Simulation summary

We ran B2GP-PLYP-D3(BJ)//ωB97X-D3(BJ) on gaseous n-C3F7OCH3 (name: heptafluoropropyl methyl ether) (remark: not checked against measurements) and found that its adiabatic IE to a weakly bound cationic complex of fragments is 10.92 eV, its AEA to a weakly bound anionic complex of fragments is 0.84 eV and its vertical detachment energy of the anion (weakly bound fragments) is 5.54 eV.
When the reaction P (adatom) + Si (top layer) → P (top layer) + Si (adatom) (an adatom's exchange into the top layer) on clean strained Si(001)-(2×1), ε_∥ = −3.0% (lateral cell area of 2.22 nm²) is calculated with transition-state theory on r²SCAN+rVV10 (remark: not checked against measurements), the log10 of the rate constant in s⁻¹ at 400 °C is 4.8, the log10 of the rate constant in s⁻¹ at 600 °C is 6.7, the log10 of the rate constant in s⁻¹ at 800 °C is 7.9 and the log10 of the rate constant in s⁻¹ at 1000 °C is 8.8.
We ran r²SCAN on an O atom (bonded to 1 In and 2 Ga; 2.38 Å from the defect) at an O vacancy holding two H (charge 0; as two H on metals; the missing O was bonded to 2 In and 1 Ga; nearest metals In at 1.8 Å, Ga at 1.8 Å, In at 2.3 Å, Ga at 3.1 Å and Ga at 3.2 Å) in amorphous InGaZnO_x (In/Ga/Zn molar ratio 1/3/2) (remark: such values missed their lab check; a learned potential made the glass) and found that its oxygen-17 quadrupolar coupling C_Q is 5.72 MHz and its quadrupolar asymmetry is 0.49.
When rutile TiO₂ with 1 Al_Ti and 1 H_i per 8-f.u. cell (most stable candidate in the search, (101) layer of P1 symmetry locked in plane to the SnO₂ lattice, rutile prototype axes) is calculated with r²SCAN+rVV10 (remark: not checked against measurements; for one orientation of the dopants; the cell is polar, so this may be a frozen ferroelectric's response; undoped rutile TiO2 comes out much too soft; includes local shifts around the defects), the ionic polarization calculated from formal charges is 21.8 μC cm⁻².